Calculated properties

DD-PBE0 on HSE06 geometries run on zinc-blende SiGe in F-43m, vacancy of Ge next to a vacancy of Si, an ordered alloy, charge -2, spin 1, about Cs symmetry, nucleus: Si with 3 Ge at 2.41 to 2.51 Å, 4.33 Å from the atom with the most spin, mean of 2 alike finished: local spin population from Voronoi analysis = 0.040 electrons
DD-PBE0 on HSE06 geometries run on 4H-silicon carbide, Mg_Si defect, 4H polytype, charge 0, spin 1, on the quasi-cubic site of Si, about Cs symmetry, nucleus: Si with 4 C at 1.85 to 1.90 Å, 3.76 Å from the atom with the most spin, mean of 2 alike finished: local spin population from Voronoi analysis = 0.006 electrons
hybrid DFT (HSE06) run on diamond cubic silicon in Fd-3m, Mn_Si defect, charge 0, spin 3/2, about C3v symmetry, nucleus: Si with 4 Si at 2.34 to 2.36 Å, 5.92 Å from the atom with the most spin, mean of 3 alike (remark: may be spin-contaminated) finished: local spin population from Voronoi analysis = 0.006 electrons, site-projected net spin of s character (PAW sphere) = 0.001 electrons, net p-electron spin within the atom's projector augmented-wave sphere = 0.002 electrons
hybrid DFT (HSE06) run on sinoite (disilicon dinitride oxide), (V_O–V_Si) defect complex, charge -1, spin 1/2, about C1 symmetry, nucleus: Si with 3 N at 1.63 to 1.78 Å and 1 O at 1.67 Å, 4.45 Å from the atom with the most spin finished: local spin population from Voronoi analysis = 0.005 electrons, site-projected net spin of s character (PAW sphere) = 0.001 electrons, net p-electron spin within the atom's projector augmented-wave sphere = 0.002 electrons, atomic d spin population ρd (PAW sphere) = 0.002 electrons
r²SCAN on HSE06 geometries run on baddeleyite-type hafnium oxide, W_i defect, charge -1, spin 1/2, about C1 symmetry, nucleus: Hf with 7 O at 2.07 to 2.24 Å, 2.88 Å from the atom with the most spin finished: local spin population from Voronoi analysis = 0.022 electrons
DD-PBE0 on HSE06 geometries run on β-silicon nitride, P_N defect, charge +1, spin 1/2, on the N site with 3 Si at a mean 1.73 Å, about C3h symmetry, nucleus: Si with 4 N at 1.72 to 1.74 Å, 3.97 Å from the atom with the most spin, mean of 6 alike (remark: this charge is never the stable one) finished: local spin population from Voronoi analysis = 0.000 electrons
hybrid DFT (HSE06) run on alpha-quartz silica, (P_Si–V_Si) defect complex, charge 0, spin 1/2, about C1 symmetry, nucleus: Si with 4 O at 1.61 to 1.62 Å, 3.11 Å from the atom with the most spin finished: local spin population from Voronoi analysis = 0.000 electrons
r²SCAN on HSE06 geometries run on HfSiO4 in I41/amd, F on O's site, charge 0, spin 1/2, about Cs symmetry, nucleus: F with 2 Hf at 2.09 to 2.24 Å and 1 O at 2.39 Å, part of the defect, 2.56 Å from the atom with the most spin (remark: this charge is never the stable one) finished: local spin population from Voronoi analysis = 0.000 electrons
r²SCAN on HSE06 geometries run on rutile titanium dioxide, F_O defect, charge 0, spin 1/2, about Cs symmetry, nucleus: Ti with 6 O at 1.92 to 2.00 Å, 3.5 Å from the atom with the most spin finished: local spin population from Voronoi analysis = 0.031 electrons